orthorhombic IrSi by time-dependent r2SCAN → TDDFT principal electron energy-loss peak position 24.1 eV
Tc2Ir7C (space group P-6m2) by time-dependent r2SCAN → TDDFT principal electron energy-loss peak position 33.1 eV
AlB₂C (space group R-3m, No. 166) by time-dependent LDA → TDDFT principal electron energy-loss peak position 23.0 eV
Be₂Pt₂Os₃Tc (space group P4mm, No. 99) by time-dependent r2SCAN → TDDFT principal electron energy-loss peak position 29.4 eV